| Crystal | System | Theory | Remark | Result |
|---|---|---|---|---|
| β-Si₃N₄(101̄0) covered with NH₂ (4.5 nm⁻²) and NH (4.5 nm⁻²) | gain peak (mostly the scissor of NH2 bonded to Si) in the infrared difference spectrum (after less before, reacting groups only, field normal to the surface, 20 cm-1 line width) of the step N-H* + Hf(NMe2)4 → N-Hf(NMe2)3* + HNMe2, supercell cross-section 1.3 nm² | r2SCAN+rVV10 | such values missed their lab check in r2SCAN+rVV10; the product may have lower forms | harmonic vibrational frequency 1560 cm-1 |
| bare Ru(0001) | band of the C-H stretch of CH bonded to two C and Co (5 modes per cell) at the reacting site after the step CoCp(CO)2 → Co(C5H5)(CO)* + CO*, 1.0 nm² cell | r2SCAN+rVV10 | such values missed their lab check in r2SCAN+rVV10; the product may have lower forms | intensity-weighted band center in the harmonic approximation 3225 cm-1; ν_anh (Morse estimate) 3099 cm-1; harmonic frequency of the deuterated isotopologue (D replacing H) 2394 cm-1 |